Calculated properties

## Lu4Te3SO3 (space group C2)
HSE06 results
remark: doubtful: it includes the strain energy of another functional's geometry
ΔE_mix vs. C2/m Lu4Te3S4 and C2/m Lu4Te3O4: 54.91 meV atom⁻¹